Computed values

According to r²SCAN+rVV10 shifted to the HSE06 gap, HfGeS4 [Cmc21] has a long-wavelength refractive index of 2.71, an optical permittivity ε$_{opt}$ of 7.37, a 589 nm refractive index of 3.02, a Δn (long-wavelength limit) of 0.249, a birefringence Δn at 589 nm of 0.347 and a lowest photon energy with direct absorption coefficient α$_{dir}$ ≥ 1 μm⁻¹ of 1.92 eV. According to r²SCAN+U, CsK$_2$YbCr$_2$O$_8$ [Cm, no. 8] has a Fermi-level density of states of 0.27 per eV per atom. At the r²SCAN+U level, Tl$_2$MgCoF$_6$ [Fm-3m, no. 225] shows a ΔE to next VB (same spin) of 0.00 eV. At the DFT-r2SCAN level, Ba2TaO3N [Immm] shows a hole mass along the b-axis of 0.16 mₑ, a m$_h$* along a of 1.2 mₑ and a c-axis hole effective mass of 48 mₑ. According to DFT-r2SCAN, PdNb4S8 [P63/mmc] has an imaginary part of the dielectric constant due to interband transitions at 0.5 eV of 36, an imaginary part of the dielectric constant due to interband transitions at 0.75 eV of 20, an imaginary part of the dielectric constant due to interband transitions at 1 eV of 16, an imaginary part of the dielectric constant due to interband transitions at 1.25 eV of 6.7, an imaginary part of the dielectric constant due to interband transitions at 1.5 eV of 3.5 and an imaginary part of the dielectric constant due to interband transitions at 2 eV of 4.4. At the r²SCAN+rVV10 level, Sn$_3$AsTeS [P2$_1$/m, no. 11] shows a mean Bader charge on tin atoms of 0.80 e, a mean Bader charge on arsenic atoms of -0.76 e, a mean Bader charge on tellurium atoms of -0.63 e and a mean Bader charge on sulfur atoms of -1.01 e. According to DFT-r2SCAN, TiPd2Pt [Amm2] has a DOS(E$_F$) (with SOC) of 0.27 per eV per atom. According to r²SCAN+rVV10, dithionitronium hexafluoroarsenate ((NS$_2$)(AsF$_6$)) [C2/m, no. 12] has a distance to the convex hull of 62 meV per atom, a cohesive energy (E$_{coh}$) of 3.49 eV per atom and a mass density of 2.93 g/cm³. As measured, (NS2)(AsF6) (C2/m) has a density of 2.66 g/cm³ (monoclinic, single crystal, 293 K, X-ray density, X-ray diffraction). At the DFT-r2SCAN level, NiPdAuIn [Pmmm, no. 47] shows a ρ × λ (worst axis) of 29.0 ×10⁻¹⁶ Ω m². At the DFT-r2SCAN level, Fe$_2$Rh$_3$Zn [P4/mmm, no. 123] shows a ρ × λ (worst axis) of 29.4 ×10⁻¹⁶ Ω m² and a spin polarization of the current of 66 %. At the DFT-r2SCAN level, Zr$_3$Au$_2$Zn$_9$ [Immm, no. 71] shows an average Bader volume per Zr atom of 15.8 Å3, an average Bader volume per Au atom of 21.8 Å3 and an average Bader volume per Zn atom of 15.3 Å3. At the DFT-HSE06 level, Cs$_3$VF$_6$ [R-3m, no. 166] shows a computed bandgap energy of 3.73 eV.